With DFT (PBEsol), we obtain for the (110) PtSnTe<sub>4</sub> surface (space group Imma, No. 74) (5.7 Å slab) a surface energy σ of 0.29 J/m².
Calculations on the (010) surface of In4AlGaAs6 (space group No. 8) (film thickness 18.9 Å) with PBE+D3(BJ) yield an IP of 4.80 eV.
In experiments on NbN (phase not stated), the work function is 3.92 eV. With DFT-LDA, we obtain for the (11-20) surface of WC-type NbN (space group P-6m2) (8.8 Å film) an E<sub>vac</sub> − E<sub>F</sub> of 4.33 eV.
Calculations on ordered AlP<sub>0.2</sub>As<sub>0.8</sub> (space group R3m, No. 160) with DFT (PBE) yield a conduction-band effective mass of 0.33 mₑ.